Computed values

formula, symmetry, case, experiment, functional, remark, result
NiBe₃, No. 123, -, -, r²SCAN, -, crystal density 4.25 g/cc; cohesive energy (E_coh) 4.28 eV/atom; Fermi-level density of states 0.26 per eV per atom
EuLu₂O₄, No. 62, -, -, r²SCAN, -, G-modulus 76 GPa; elastic modulus 191 GPa
La₂O₂Se, No. 164, -, -, r2SCAN+rVV10, -, O p character of the valence band edge 8 %
LiAgF₄, No. 12, "gap: HSE06, wavelength: 589, thickness: 500", -, "r2SCAN with independent particles and HSE06's gap, at long wavelengths", -, index of refraction n(λ → ∞) at the independent-particle level 1.76; long-wavelength birefringence in the independent-particle approximation 0.480
ScTi₃H₆, No. 166, -, -, GGA-PBE, -, magnetic moment per atom 0.00 μB per atom
ZnMoO₄, No. 152, -, "ZnMoO4 (wolframite, P2/c): band gap = 3.22 eV", HSE, -, calculated minimum direct energy gap 5.63 eV
YV2B6, Immm, -, -, GGA-PBE, -, magnetic moment per atom 0.00 μB per atom
K₃CoFeO₅, No. 40, -, -, "a learned potential, on a structure that the potential relaxed and DFT didn't", -, "volume of the MLFF-optimized structure without DFT optimization 17.75 A^3/atom; ΔEf with both energy and relaxation from an ML potential instead of DFT -1.513 eV/atom; MLIP energy above competing phases (MLIP-relaxed structure, no DFT relaxation) 77 meV/atom"
PbF₂, No. 190, -, PbF2 (phase not stated): formation enthalpy = -160 kcal/mol, r2SCAN+rVV10, -, E_form -2.59 eV/atom
Mn₂TiO₆, No. 6, -, -, r2SCAN+rVV10, the magnetic order is undecided, maximum on-site magnetic moment 2.50 Bohr magnetons; magnetization 0.39 T; energy advantage of parallel spin alignment over the best alternative arrangement -33 meV per magnetic atom
Mn₃O₄, No. 55, -, Mn3O4 (I41/amd): formation enthalpy = -1388.5 kJ/mol (298 K), r²SCAN, -, E_form -2.00 eV/atom
ZrNiGe, No. 186, -, -, r²SCAN, -, volume 15.9 A^3/atom